Calculated properties

Within N12, an Au_Cu center in copper(II) tantalate (CuTa2O6) (Imm2, no. 44) (1 in every 4 substituted) is found to have a M_tot per cell of 2 μ_B and a maximum spin magnetic moment on a single atom of 0.503 μ_B. Mn substituting for Hf in 1T-HfSe2 (P-3m1) (1 in 9) was studied in r2SCAN+rVV10, where its M_tot per cell equals 3 μ_B and its maximum spin magnetic moment on a single atom equals 3.392 μ_B.